Calculated properties

Sr8AuN4 in R-3m, #166, strained +3.6% in shear between [11-20] and [0001] | SCAN+rVV10 | density of states within about 0.4 eV of the Fermi level 0.243 states/eV per atom
Sc<sub>7</sub>BiO<sub>4</sub>Te<sub>8</sub> in I4mm | PBEsol | density of states within about 0.4 eV of the Fermi level 0.196 states/eV per atom
ScNiO<sub>3</sub> in Pnma, spins alternating (001) planes | PBEsol | density of states within about 0.4 eV of the Fermi level 0.409 states/eV per atom | largest spin moment on one atom 0.252 μB | energy relative to the ferromagnetic start 24.95 meV per Ni atom
CoNi<sub>2</sub>Al<sub>8</sub> in P-1 | HSE06 | density of states within about 0.4 eV of the Fermi level 0.264 states/eV per atom
TaCoTe2 in P21/c, at 6 GPa | rev-vdW-DF2 | density of states within about 0.4 eV of the Fermi level 0.728 states/eV per atom
Y<sub>4</sub>Hf<sub>2</sub>As<sub>5</sub>P in Cm, +1.2% uniaxial strain along [010] | BEEF-vdW | density of states within about 0.4 eV of the Fermi level 0.292 states/eV per atom
NbMo<sub>3</sub>Se<sub>6</sub>Te<sub>2</sub> in P3m1, +1.6% biaxial strain in the (0001) plane, other dimensions held | rev-vdW-DF2 (remark: doubtful: the average over energy may be far from the value at the Fermi level itself, and can even change the other way) | density of states within about 0.4 eV of the Fermi level 0.261 states/eV per atom
ordered In<sub>0.25</sub>Al<sub>0.75</sub>As in Pmmm | TASK | density of states within about 0.4 eV of the Fermi level 0.324 states/eV per atom
Nb<sub>16</sub>CuPt in Cmmm, +0.8% biaxial strain in the (010) plane | HISS+SOC | density of states within about 0.4 eV of the Fermi level 0.784 states/eV per atom
Ti<sub>2</sub>VMoS<sub>8</sub> in Pmm2 | rev-vdW-DF2 | density of states within about 0.4 eV of the Fermi level 0.498 states/eV per atom
C12H8AgN5S3 in C2, monoclinic | r2SCAN | density of states within about 0.4 eV of the Fermi level 0.080 states/eV per atom
Sr<sub>2</sub>Cr<sub>3</sub>As<sub>2</sub>O<sub>2</sub> in I4/mmm, no spin | r2SCAN | density of states within about 0.4 eV of the Fermi level 0.916 states/eV per atom
Si5C in P2/m, -2.25% biaxial strain in the (001) plane, other dimensions held | revTPSS | density of states within about 0.4 eV of the Fermi level 0.127 states/eV per atom
BiS in P-3m1, +1.2% shear strain between [1-100] and [0001] | r2SCAN (remark: doubtful) | density of states within about 0.4 eV of the Fermi level 0.137 states/eV per atom
TiSn3S4Se4 in Pm, -3% uniaxial strain along [010] | r2SCAN+rVV10 | density of states within about 0.4 eV of the Fermi level 0.152 states/eV per atom | energy relative to the unstrained cell 6.840 meV/atom | uniaxial stress, positive in tension -3.021 GPa
UMo<sub>6</sub>S<sub>8</sub> in R-3, +1% biaxial strain in the (10-10) plane | SOGGA11 | density of states within about 0.4 eV of the Fermi level 0.479 states/eV per atom | spin polarisation near the Fermi level 74.26 % | largest spin moment on one atom 2.110 μB
Ti<sub>2</sub>NbNi<sub>3</sub>Cu<sub>3</sub>Al<sub>3</sub> in Imm2, at 5 GPa | HSE06 | density of states within about 0.4 eV of the Fermi level 0.217 states/eV per atom
Ta<sub>2</sub>TiWCo<sub>8</sub> in P-4m2, at 2 GPa | LDA | density of states within about 0.4 eV of the Fermi level 1.572 states/eV per atom | spin polarisation near the Fermi level -7.02 % | largest spin moment on one atom 0.269 μB
SrCa<sub>3</sub>Ir<sub>2</sub>Ag<sub>2</sub>N<sub>2</sub> in Pmna | r2SCAN+SOC | density of states within about 0.4 eV of the Fermi level 0.377 states/eV per atom | energy relative to the Fmmm order -4.244 meV/atom
Hf<sub>2</sub>V<sub>6</sub>SiGe<sub>3</sub> in C2, on the lattice of Hf2Ta6SiGe3 | LDA | density of states within about 0.4 eV of the Fermi level 1.072 states/eV per atom
Pd<sub>4</sub>Co<sub>4</sub>Si<sub>3</sub>Ge in Pm | PBEsol | density of states within about 0.4 eV of the Fermi level 0.707 states/eV per atom | spin polarisation near the Fermi level -27.28 % | largest spin moment on one atom 0.697 μB
PtSSe in P3m1, +1.5% biaxial strain in the (0001) plane | vdW-DF | density of states within about 0.4 eV of the Fermi level 0.164 states/eV per atom
FeCoSi in Pnma, at 2.5 GPa | HSE06 (remark: doubtful: the run may have ended in a false, metastable or unconverged electronic or spin state) | density of states within about 0.4 eV of the Fermi level 0.346 states/eV per atom | spin polarisation near the Fermi level -38.45 % | largest spin moment on one atom 2.789 μB
GaAs5 in Cc, at 4 GPa | r2SCAN-L | density of states within about 0.4 eV of the Fermi level 0.311 states/eV per atom
FePt5 in Cmmm, spins alternating (001) planes | N12 | density of states within about 0.4 eV of the Fermi level 1.157 states/eV per atom | largest spin moment on one atom 3.062 μB
WV<sub>3</sub>O<sub>8</sub> in Cmmm, -2% biaxial strain in the (001) plane | r2SCAN | density of states within about 0.4 eV of the Fermi level 0.371 states/eV per atom | spin polarisation near the Fermi level 98.78 % | largest spin moment on one atom 1.702 μB | energy relative to the unstrained cell 11.84 meV/atom | mean in-plane stress, positive in tension -8.860 GPa
Fe<sub>7</sub>Rh<sub>3</sub>PdNi<sub>3</sub> in P4mm | PBEsol | density of states within about 0.4 eV of the Fermi level 1.067 states/eV per atom | spin polarisation near the Fermi level -13.48 % | largest spin moment on one atom 2.790 μB
MgCd6S3Se4 in R3m | PBEsol (remark: doubtful) | density of states within about 0.4 eV of the Fermi level 0.192 states/eV per atom
Hf12Te3S in P1, +3.6% biaxial strain in the (001) plane | PBEsol | density of states within about 0.4 eV of the Fermi level 0.710 states/eV per atom | energy relative to the unstrained cell 35.61 meV/atom | mean in-plane stress, positive in tension 7.149 GPa
LuAu<sub>2</sub> in Cmmm, on the lattice of UAu2 | WC | density of states within about 0.4 eV of the Fermi level 0.616 states/eV per atom
LiAg<sub>2</sub>F<sub>4</sub> in Fd-3m | r2SCAN+D3(BJ) | density of states within about 0.4 eV of the Fermi level 1.411 states/eV per atom
TaNb3S8 in Imm2, at 1.5 GPa | rev-vdW-DF2 | density of states within about 0.4 eV of the Fermi level 0.689 states/eV per atom